DFT results

formula; symmetry; case; method; remark; result
Ti₂Rh₃; I4/mmm, tetragonal; -; rMS-RPBEl; doubtful: it includes the strain energy of another functional's geometry; E_form -0.73 eV atom⁻¹
ScAgTe₂ (101); P4̄2₁m, tetragonal; 15.1 Å slab; HSE06; -; γ_surf 0.45 J/m2
tetragonal perovskite SrRuO₃; I4/mcm, tetragonal; ruthenium-site yttrium, substitution level 1/8; HISS; -; "total spin magnetic moment of the cell 15 μB; max. atomic spin moment ms 1.762 μB"
CrRh2Co; I4/mmm; neutral C interstitial, 32-atom cell; PBEsol; doubtful; "N(E) within ~0.4 eV of EF 1.179 states/eV per atom; spin polarization P close to the Fermi level -22.00 %; total spin magnetic moment of the cell 6.28 μB; max. atomic spin moment ms 1.358 μB"
BaCaAg₂As₂; P3̄m1, trigonal; silver-site zinc, Zn doping level: 5.56%; PBEsol; -; calculated HOMO-LUMO energy gap ΔEHL 0.000 eV
Y₃Au₅ (101̄0); P6̄2m, hexagonal; 6.3 Å slab; HSE06; -; N(E) within ~0.2 eV of EF 0.547 states/eV per atom
LaRh₂Cu₄; I4/mmm, tetragonal; neutral lanthanum monovacancy, 28-site supercell, all Δμ = 0 relative to the elemental phases; r2SCAN; -; formation energy 3.35 eV
Ni₄AgS₈ (001); F4̄3m, cubic; 4.8 Å slab; r2SCAN; -; N(E) within ~0.2 eV of EF 0.472 states/eV per atom